Calculated properties

hexagonal Al3 Mn1 Ni2 Y3 (space group P-62m, No. 189) (-0.75% (0001) biaxial strain) was studied in PBEsol, where its unit-cell parameter a equals 6.866 Å, its c lattice constant equals 3.951 Å, its crystallographic density D_x equals 5.353 g/cm3, its mean nearest-neighbor separation equals 2.690 Å, its minimum first-shell distance around Mn equals 2.586 Å and its maximum first-shell Mn–neighbour separation r_max equals 2.878 Å.